## acetone adsorbed on amorphous SiO2 with 4.1 Si-CH3 per nm², non-dissociative adsorption, θ = 0.69 nm⁻²
rev-vdW-DF2//r²SCAN+rVV10 results
remark: not checked against measurements; one small patch, and a learned potential made the glass; at best metastable, as a reacted form is lower in r2SCAN+rVV10
adsorption energy, negative when adsorption is favourable: -0.47 eV